DFT results

formula; space group; system; functional; remark; result
ordered Zr0.6Ti0.4N; Immm, #71; (010) surface plane, 6.7 Å thick layer; r²SCAN+D3(BJ)+SOC; doubtful; near-Fermi-level density of states (DOS, window half-width ≈ 0.2 eV) 0.434 states/eV per atom
α-NbPd3; -; -; SCAN+rVV10; -; near-Fermi-level density of states (DOS, window half-width ≈ 0.4 eV) 0.460 states/eV per atom
In8PAs3Sb4; Pmm2; -; LDA; -; formation energy -0.1 eV/atom
CuPt2Zn; R-3m, #166; (11-20) surface plane, 8.3 Å thick layer; r2SCAN; -; E_vac − EF 4.8 eV
AlAu; P-6m2, #187; indium-for-aluminum substitution (In_Al), 8.33% In-doped; r2SCAN; -; near-Fermi-level density of states (DOS, window half-width ≈ 0.4 eV) 0.259 states/eV per atom
HfSc2Zn6; P6/mmm, #191; (10-10) surface plane, 6.4 Å thick layer; r²SCAN+SOC; -; surface energy γ 1.7 J/m²
CdZn4S3Te2; Imm2; (100) surface, 8.1 Å film; PBEsol; -; IP 5.3 eV
Br5Ca4P; C2/m, #12; -; PBEsol; -; B0 22 GPa
Cs2PdI2Cl4; I4/mmm; (100) surface, 4.0 Å film; HSE06; -; "mean NN distance 2.686 Å; film thickness t from the outermost nuclear positions 3.203 Å; shortest interatomic distance d_min 2.319 Å"
Na3CrO4; I-42m; -; HSE06; -; largest local magnetic moment (spin contribution) 0.846 Bohr magnetons
Al3CoNi3Pt; P4mm, #99; -; BEEF-vdW; doubtful: it includes the strain energy of another functional's geometry; formation energy -0.5 eV/atom
β-trisilicon tetranitride; P63/m, #176; lithium-for-silicon substitution (Li_Si), site fraction 1/18; HSE06; doubtful: it includes the strain energy of another functional's geometry; substitutional energy 8.2 eV
Al2NiSr; Cmcm, #63; -; PBEsol; -; "near-Fermi-level density of states (DOS, window half-width ≈ 0.2 eV) 0.500 states/eV per atom; Hill shear modulus 40.04 GPa; Young's modulus E in the Hill approximation 97.98 GPa; Voigt-Reuss-Hill Poisson ratio ν_VRH 0.223; longitudinal acoustic velocity (polycrystalline average) 5.230 km/s; polycrystalline transverse sound velocity 3.121 km/s"
Cu5Mg; P6/mmm, #191; neutral vacancy on the magnesium sublattice (V_Mg), Cu-rich case, periodic cell with 36 atoms; PBEsol; doubtful; defect formation energy 2.3 eV
MnIr7; I4/mmm; -; r2SCAN; -; "near-Fermi-level density of states (DOS, window half-width ≈ 0.4 eV) 0.890 states/eV per atom; largest local magnetic moment (spin contribution) 3.713 Bohr magnetons"
AgAlHg2Te4; I-42m, #121; -; GAM; -; "Hill shear modulus 12.84 GPa; Young's modulus E in the Hill approximation 33.57 GPa; second-order elastic constant C11 40.57 GPa; second-order elastic constant C12 22.90 GPa; second-order elastic constant C13 23.88 GPa"
B4Mo2NbV; Amm2, #38; gallium-for-boron substitution (Ga_B) (site 1 of 3), site fraction 1/12; HSE12s; -; near-Fermi-level density of states (DOS, window half-width ≈ 0.4 eV) 0.341 states/eV per atom
C2Hf3N; P-3m1, #164; (10-10) surface plane, 8.4 Å thick layer; vdW-DF3-opt2; -; theoretical band gap Eg 0.0 eV
Te4Ti; P4/mcc, #124; (110) surface plane, 18.2 Å thick layer; LDA; -; near-Fermi-level density of states (DOS, window half-width ≈ 0.2 eV) 0.366 states/eV per atom
beta-silver gallate; -; (100) surface plane, 8.2 Å thick layer; PBEsol; -; surface energy γ 0.8 J/m²
La2Pd2Pt; Immm, #71; (010) surface plane, 13.3 Å thick layer; r2SCAN; -; "mean NN distance 2.815 Å; film thickness t from the outermost nuclear positions 12.99 Å; shortest interatomic distance d_min 2.657 Å"
As4In2MgSn; I-42m, #121; bismuth-for-magnesium substitution (Bi_Mg), site fraction 1/5; LDA; doubtful: it includes the strain energy of another functional's geometry; substitutional energy 2.6 eV
Mo4Nb2W3; P-3m1, #164; -; vdW-DF3-opt2; -; near-Fermi-level density of states (DOS, window half-width ≈ 0.2 eV) 0.506 states/eV per atom
Si6Ta5V5; Amm2, #38; -; r²SCAN+rVV10+SOC; -; near-Fermi-level density of states (DOS, window half-width ≈ 0.4 eV) 0.618 states/eV per atom